Simulation summary

A-type Tb2O3(0001), 11.5 Å film; SevenNet-0 (machine-learned potential); surface energy per unit area 0.77 J m⁻²
CuGe2As3(010) (#9), 17.8 Å film; HSEsol; surface energy per unit area 0.78 J m⁻²
ZrMoN (P4/nmm), (100) surface, 8.0 Å film; SCAN+rVV10 (remark: doubtful: it includes the strain energy of another functional's geometry); surface energy per unit area 3.35 J m⁻²
IrIn3(001) (#63), 8.7 Å film; HSE06 (remark: doubtful: it includes the strain energy of another functional's geometry); surface energy per unit area 0.91 J m⁻²
Rb2MnHgCl6(100) (#225), 10.8 Å film; r²SCAN (remark: not the ground state); surface energy per unit area 0.26 J m⁻²
Sc2Ru3In(100) (#65), 8.8 Å film; LDA (VWN) (remark: doubtful: it includes the strain energy of another functional's geometry); surface energy per unit area 2.22 J m⁻²
Fe3N2(001) (#62), 22.0 Å film; PBEsol; surface energy per unit area 2.12 J m⁻²
UCoSn(10-10) (#189), 12.0 Å film; LDA (remark: doubtful: it includes the strain energy of another functional's geometry); surface energy per unit area 1.67 J m⁻²
HfRuSi(100) (#62), 12.7 Å film; r2SCAN+D3(BJ)-ATM; surface energy per unit area 3.05 J m⁻²
In2PAs (Pmc21), (010) surface, 21.9 Å film; optB86b-vdW (remark: doubtful: it includes the strain energy of another functional's geometry); surface energy per unit area 0.57 J m⁻²
HgMgTe2(11-20) (#160), 9.2 Å film; PET-OMAD-S (machine-learned potential); surface energy per unit area 0.24 J m⁻²
TaMo10(110) (#12), 8.3 Å film; r2SCAN+SOC (remark: doubtful: it includes the strain energy of another functional's geometry); surface energy per unit area 3.34 J m⁻²
Cr3Co (Cmcm), (001) surface, 4.0 Å film; r²SCAN (remark: doubtful: it includes the strain energy of another functional's geometry); surface energy per unit area 2.79 J m⁻²
CoAg(11-20) (#156), 6.7 Å film; EAM (force field); surface energy per unit area 1.30 J m⁻²
CaGeSeO6(11-20) (#149), 9.8 Å film; MS0 (remark: doubtful: it includes the strain energy of another functional's geometry); surface energy per unit area 1.06 J m⁻²
SrBiO2Cl(010) (#11), 4.2 Å film; TM (remark: doubtful: it includes the strain energy of another functional's geometry); surface energy per unit area 0.53 J m⁻²
FeCo4Ga5(101) (#123), 11.1 Å film; N12 (remark: doubtful: it includes the strain energy of another functional's geometry); surface energy per unit area 2.52 J m⁻²
ZrMnP (Pnma), (010) surface, 5.4 Å film; HSE12 (remark: doubtful: it includes the strain energy of another functional's geometry); surface energy per unit area 1.70 J m⁻²
AgCd2AlS4 (I-42m), (100) surface, 14.3 Å film; PET-MAD-S 1.6 (machine-learned potential); surface energy per unit area 0.70 J m⁻²
YbPtSb (F-43m), (110) surface, 9.2 Å film; PBEsol; surface energy per unit area 1.04 J m⁻²
Co2PdAl3(110) (#123), 7.9 Å film; HSE06 (remark: doubtful: it includes the strain energy of another functional's geometry); surface energy per unit area 1.45 J m⁻²
TaPt3Ni(110) (#15), 8.5 Å film; SOGGA (remark: doubtful: it includes the strain energy of another functional's geometry); surface energy per unit area 2.72 J m⁻²
NiV2O6(001) (#15), 8.0 Å film; r²SCAN; surface energy per unit area 0.92 J m⁻²
Sc2Ti2Ge2N(100) (#139), 8.0 Å film; r²SCAN; surface energy per unit area 1.70 J m⁻²
BaMgPt2Al(100) (#119), 8.6 Å film; PET-OMAD-S (machine-learned potential); surface energy per unit area 0.94 J m⁻²
CsF2(001) (#139), 10.7 Å film; r²SCAN; surface energy per unit area 0.20 J m⁻²
Y3ScIn4(110) (#123), 10.3 Å film; HSE12s (remark: doubtful: it includes the strain energy of another functional's geometry); surface energy per unit area 0.92 J m⁻²
CaZnTeO5(010) (#15), 9.2 Å film; HSE06; surface energy per unit area 1.72 J m⁻²
In2GaAlTe4(100) (#121), 8.3 Å film; r2SCAN+SOC (remark: doubtful: it includes the strain energy of another functional's geometry); surface energy per unit area 0.16 J m⁻²
LaNiAl4Ge2(10-10) (#166), 3.6 Å film; PBEsol; surface energy per unit area 1.47 J m⁻²
SrGaSb(010) (#62), 9.7 Å film; r²SCAN; surface energy per unit area 0.71 J m⁻²
Cd3S2Te(11-20) (#156), 10.7 Å film; HSE06; surface energy per unit area 0.25 J m⁻²